DFT results

Crystal	Space group	System	Theory	Result
Zr(SO4)2	Pnma	at 300 K	r2SCAN meta-GGA	50% quantile of the κ_L-weighted phonon frequency distribution for a 100 nm grain size 92 cm⁻¹
tetragonal Ni2W(CN)8	I4/mcm	for T = 300 K	r2SCAN meta-GGA	50% quantile of the κ_L-weighted phonon frequency distribution for a 100 nm grain size 74 cm⁻¹; 90% quantile of the κ_L-weighted phonon frequency distribution for a 100 nm grain size 308 cm⁻¹
rhombohedral Ta3Sb(PO4)6	R3	for T = 300 K	r2SCAN meta-GGA	90% quantile of the κ_L-weighted phonon frequency distribution for a 100 nm grain size 200 cm⁻¹
α-cupric pyrophosphate	C2/c	for T = 300 K	r2SCAN meta-GGA	50% quantile of the κ_L-weighted phonon frequency distribution for a 100 nm grain size 96 cm⁻¹; 90% quantile of the κ_L-weighted phonon frequency distribution for a 100 nm grain size 275 cm⁻¹
rhombohedral Ba2LaRuO6	R-3	for T = 300 K	r2SCAN meta-GGA	50% quantile of the κ_L-weighted phonon frequency distribution for a 100 nm grain size 118 cm⁻¹; 90% quantile of the κ_L-weighted phonon frequency distribution for a 100 nm grain size 343 cm⁻¹
β-copper(II) pyrovanadate	-	for T = 300 K	r2SCAN meta-GGA	50% quantile of the κ_L-weighted phonon frequency distribution for a 100 nm grain size 74 cm⁻¹; 90% quantile of the κ_L-weighted phonon frequency distribution for a 100 nm grain size 314 cm⁻¹
orthorhombic MgUB2O7	Pbcm	for T = 300 K	r2SCAN meta-GGA	50% quantile of the κ_L-weighted phonon frequency distribution for a 100 nm grain size 64 cm⁻¹; 90% quantile of the κ_L-weighted phonon frequency distribution for a 100 nm grain size 214 cm⁻¹
cubic CoZr6Cl15	Im-3m	for T = 600 K	r2SCAN meta-GGA	50% quantile of the κ_L-weighted phonon frequency distribution for a 100 nm grain size 34 cm⁻¹; 90% quantile of the κ_L-weighted phonon frequency distribution for a 100 nm grain size 166 cm⁻¹
cubic Ba4MnSb3O12	Im-3m	for T = 600 K	r2SCAN+U	50% quantile of the κ_L-weighted phonon frequency distribution for a 100 nm grain size 69 cm⁻¹; 90% quantile of the κ_L-weighted phonon frequency distribution for a 100 nm grain size 274 cm⁻¹
garnet-type CGGG	-	for T = 300 K	r2SCAN meta-GGA	50% quantile of the κ_L-weighted phonon frequency distribution for a 100 nm grain size 91 cm⁻¹; 90% quantile of the κ_L-weighted phonon frequency distribution for a 100 nm grain size 210 cm⁻¹
TeSe2	P21	at 300 K	r2SCAN+rVV10	50% quantile of the κ_L-weighted phonon frequency distribution for a 100 nm grain size 38 cm⁻¹; 90% quantile of the κ_L-weighted phonon frequency distribution for a 100 nm grain size 85 cm⁻¹
orthorhombic gallium orthoarsenate	C222_1	for T = 600 K	r2SCAN meta-GGA	50% quantile of the κ_L-weighted phonon frequency distribution for a 100 nm grain size 60 cm⁻¹; 90% quantile of the κ_L-weighted phonon frequency distribution for a 100 nm grain size 139 cm⁻¹
rutile manganese(IV) oxide	-	for T = 300 K	r2SCAN+U	90% quantile of the κ_L-weighted phonon frequency distribution for a 100 nm grain size 354 cm⁻¹
Cu6CrO8	Pm-3	at 600 K	r2SCAN+U	50% quantile of the κ_L-weighted phonon frequency distribution for a 100 nm grain size 77 cm⁻¹; 90% quantile of the κ_L-weighted phonon frequency distribution for a 100 nm grain size 240 cm⁻¹
orthorhombic NaHgPO4	Cmcm	for T = 300 K	r2SCAN meta-GGA	90% quantile of the κ_L-weighted phonon frequency distribution for a 100 nm grain size 237 cm⁻¹
cubic LaMn3Cr4O12	Im-3	for T = 300 K	r2SCAN+U	50% quantile of the κ_L-weighted phonon frequency distribution for a 100 nm grain size 103 cm⁻¹; 90% quantile of the κ_L-weighted phonon frequency distribution for a 100 nm grain size 294 cm⁻¹